Simulation summary

r²SCAN+rVV10 gives a Si dangling bond (backed by two Si and one Ge, a model of the Pb1 centre) near the interface of SiO2 on Si0.75Ge0.25(001) strained to Si (1.0 Å into the Si0.75Ge0.25 from interface 1, total charge 0, reaction: Si• + NH3 → Si-NH2 + H) (remark: one path at one site in one model; the bonds that change differ from those named; the released atom ends up bonded, not free; not checked against measurements) an energy of the reaction-path starting point relative to the neutral dangling bond and NH<sub>3</sub> at infinite separation of -0.27 eV and a TS energy referenced to the separated reactants, neutral dangling bond and gas-phase NH<sub>3</sub> of 1.42 eV.
HSE06 gives a near-interface Si dangling bond with two Si and one Ge back-bonds at SiO<sub>2</sub> on Si-strained Si<sub>0.5</sub>Ge<sub>0.5</sub>(001) (0.8 Å into the Si0.5Ge0.5 from interface 2, total charge 0, reaction: Si• + NH3 → Si-NH2 + H) (remark: one path at one site in one model; the bonds that change differ from those named; the released atom ends up bonded, not free; not checked against measurements) an energy of the reaction-path starting point relative to the neutral dangling bond and NH<sub>3</sub> at infinite separation of -0.20 eV, a TS energy referenced to the separated reactants, neutral dangling bond and gas-phase NH<sub>3</sub> of 1.54 eV and a final-state energy relative to the isolated neutral dangling bond and gas-phase NH<sub>3</sub> of 0.64 eV.
LC-ωPBE gives a Si DB backed by three C atoms near the interface of SiO<sub>2</sub> with the polar faces of 4H-SiC, interface model 3 (0.6 Å into the 4H-SiC from interface 1, the Si face, (0001), of 4H-SiC against SiO2, total charge 0, reaction: Si• + NH3 → Si-NH2 + H) (remark: one path at one site in one model; the dangling bond's spin starts on another atom; the bonds that change differ from those named; the released atom ends up bonded, not free; not checked against measurements) an energy of the reaction-path starting point relative to the neutral dangling bond and NH<sub>3</sub> at infinite separation of -0.83 eV, a TS energy referenced to the separated reactants, neutral dangling bond and gas-phase NH<sub>3</sub> of -0.03 eV and a final-state energy relative to the isolated neutral dangling bond and gas-phase NH<sub>3</sub> of -2.13 eV.
HISS predicts that a near-interface Ga dangling bond backed by three N, SiO<sub>2</sub> on the polar faces of GaN (0.7 Å into the GaN from interface 1, the Ga face, (0001), of GaN against SiO2, total charge 0, reaction: Ga• + NH3 → Ga-NH2 + H) (remark: one path at one site in one model; the dangling bond's spin starts on another atom; the released atom ends up bonded, not free; only one step of a longer route, starting from an intermediate; not checked against measurements) has an energy of the reaction-path starting point relative to the neutral dangling bond and NH<sub>3</sub> at infinite separation of -1.41 eV, a TS energy referenced to the separated reactants, neutral dangling bond and gas-phase NH<sub>3</sub> of 0.12 eV and a final-state energy relative to the isolated neutral dangling bond and gas-phase NH<sub>3</sub> of -0.25 eV.